Computed values

dissociation of adsorbed N<sub>2</sub>H<sub>4</sub> into 2 adsorbed NH<sub>2</sub> on Mo(110) at an O precoverage of 8.0 nm⁻², periodic surface cell of 1.12 square nanometres / optB88-vdW//rev-vdW-DF2 (remark: the same calculation in rev-vdW-DF2 missed its lab check on clean surfaces' barriers; any barrier to entering the layer is left out) / energy of the transition state relative to the gas-phase reactant -1.24 eV